Calculated properties

| crystal | space group | system | functional | remark | surface energy σ [J/m2] |
|---|---|---|---|---|---|
| WHfN2 | No. 187 | (11-20) slab, 7.3 Å film | PET-OMAD-S (machine-learned potential) | - | 1.0 |
| NbTa2Ge6 | No. 21 | (001) slab, 6.8 Å film | DFT (PBEsol) | doubtful: it includes the strain energy of another functional's geometry | 2.1 |
| Li3Al2 | R-3m | (0001) surface, 9.4 Å film | PET-OMat-S (machine-learned potential) | - | 1.8 |
| PbGeSSe | No. 31 | (100) slab, 6.1 Å film | DFT (LDA) | doubtful: it includes the strain energy of another functional's geometry | 0.5 |
| VTa2C3 | No. 71 | (001) slab, 18.6 Å film | PET-OMat-S (machine-learned potential) | - | 2.9 |
| Hf3As2S3 | P-62m | (10-10) surface, 18.6 Å film | PET-OMat-S (machine-learned potential) | - | 1.3 |
| KGaF4 (potassium tetrafluorogallate) | No. 119 | (100) slab, 3.7 Å film | PET-MAD-S 1.6 (machine-learned potential) | - | 0.3 |
| SnSi2CGe2 | No. 8 | (010) slab, 3.7 Å film | DFT (PBE) | - | 0.6 |
| AlMoTi2 | No. 225 | (110) slab, 6.7 Å film | DFT (PBE) | doubtful: it includes the strain energy of another functional's geometry | 2.1 |
| WMoN | Imma | (110) surface, 4.5 Å film | DFT (PBE) | - | 2.7 |
| MgTiO3 | C2/m | (100) surface, 6.3 Å film | rigid-ion Morse (force field) | - | 0.7 |
| B3N2P | Imm2 | (100) surface, 5.5 Å film | PET-OMat-S+D3(BJ) (machine-learned potential) | - | 1.6 |
| AlGaScN3 | No. 156 | (11-20) slab, 9.7 Å film | DFT (r2SCAN) | - | 1.7 |
| beta-zirconium monosilicide | - | (010) slab, 19.8 Å film | PET-MAD-S 1.6 (machine-learned potential) | - | 2.0 |
| ThB12 (thorium dodecaboride) | No. 225 | (001) slab, 3.8 Å film | DFT (r2SCAN) | - | 3.4 |
| Cu2Ni | No. 12 | (100) slab, 3.8 Å film | DFT (PBE) | - | 1.7 |